First-principles data

compound, space group, method, result
W4Pt5Cu, P4/mmm, r²SCAN, energy width ΔE of the hyperbolic window 0.00 eV; mean interband ε″ (800–2500 nm) 48
ordered Sr0.25Ca0.75Zn, No. 123, r²SCAN, Fermi-level density of states 0.64 per eV per atom
F5 K1 Na1 Sc1, No. 15, r²SCAN, density of states effective mass for electrons 1.1 m0; effective density of states at the conduction band edge at room temperature 3e+19 cm^-3; ΔE to next CB 0.10 eV; mh 18 m0; effective hole mass for density of states calculations 23 m0; effective density of states in the valence band at room temperature 2.7e+21 cm^-3
Sr3Pt2Zn9, Immm, r²SCAN, electron occupation of the 5d subshell per platinum atom 9.4; mean energy of the filled platinum 5d states measured from the Fermi level -3.16 eV; electron occupation of the 3d subshell per zinc atom 10; mean energy of the filled zinc 3d states measured from the Fermi level -7.43 eV